First-principles data

According to LAK on r2SCAN geometries, a Zn atom (bonded to 5 O; 2.48 Å from the defect) at interstitial H (charge -1; as a hydroxyl; nearest metals Ga at 2.4 Å, Zn at 2.5 Å, In at 3.1 Å, Ga at 3.4 Å and Zn at 3.6 Å) in low-density amorphous InGaZnO$_{4}$ (5.53 g/cm³) (remark: such values missed their lab check; a learned potential made the glass; metals trap two of the electrons, and in HSE06 such forms are almost never as stable as charge +1; includes a lasting rearrangement of the glass) has a zinc-67 quadrupolar coupling C_Q of -17.7 MHz.